Calculated properties

rev-vdW-DF2//r2SCAN+rVV10 predicts that the etch step (*Si)2(*SiBr)SiBr + Br2(g) → (*Si)(*SiBr)SiBr2 + *SiBr (Br2 breaking the Si-Si back bond) on dimer-reconstructed Si(100)-(2×1) surface with each dimer atom capped by one Br (1.18 nm² supercell) (remark: not checked against measurements) has an energy of adsorption before the reaction step (negative if bound) of -0.20 eV and a ΔE_rxn (separated reactants → product) of 0.02 eV.
RPBE//r2SCAN+rVV10 gives the etch step (*O)Si(OH)3 + H2O(g) → *OH + Si(OH)4(g) (H2O breaking the last Si-O back bond; once the site has reacted with 2 H2O) on α-cristobalite SiO2(101) with 4.9 single silanols per nm² (1.63 nm² cell) (remark: not checked against measurements) an energy change on adsorption of the intact reactant (negative if bound) of -0.41 eV, an E(separated products) − E(separated reactants) of -0.12 eV, a rxn energy (sep. reactants → sep. products, best site found) of -0.15 eV, a ΔE (separated reactants → adsorbed products) of -0.24 eV and an E_des of the gaseous product of 0.12 eV.